## strontium gallium phosphide Sr₃GaP₃ (Cmce)
r²SCAN+rVV10 results
bulk elastic modulus: 53 GPa

## intermetallic Ba₁₂Au₆In (Im-3)
r2SCAN results
bulk elastic modulus: 16 GPa

## zirconium manganese silicide Zr₂Mn₃Si (P6₃/mmc)
r2SCAN results
bulk elastic modulus: 87 GPa

## Ti3Cu2Ga4 (C2/m)
r2SCAN results
bulk elastic modulus: 134 GPa

## intermetallic Sr₂Pd₇ (R-3m)
r2SCAN results
bulk elastic modulus: 109 GPa

## CaNi3PdB (P6/mmm)
r2SCAN results
bulk elastic modulus: 145 GPa

## La₆Ir₂Te₃Se (C2/m)
r²SCAN+rVV10 results
bulk elastic modulus: 64 GPa

## intermetallic MgHfZrCu (P4mm)
r2SCAN results
bulk elastic modulus: 81 GPa

## calcium titanium germanide CaTiGe₃ (P6₃/mmc)
r2SCAN results
bulk elastic modulus: 82 GPa

## intermetallic MoCrNiRu (Pmmm)
r2SCAN results
bulk elastic modulus: 236 GPa

## Rb2ZnI4 (P21/m)
r²SCAN+rVV10 results
bulk elastic modulus: 12 GPa

## CoSb₂O₃Br₂ (P-1)
r²SCAN+U+rVV10 results
bulk elastic modulus: 28 GPa

## intermetallic Ta₃V₈In (P3m1)
r2SCAN results
bulk elastic modulus: 185 GPa

## Sc₄As₃Te (Cmmm)
r2SCAN results
bulk elastic modulus: 86 GPa

## C₃₀H₂₂N₄O₈ (P-1)
r²SCAN+rVV10 results
bulk elastic modulus: 24 GPa

## Sc4Ir3Al16 (P4/mmm)
r2SCAN results
bulk elastic modulus: 110 GPa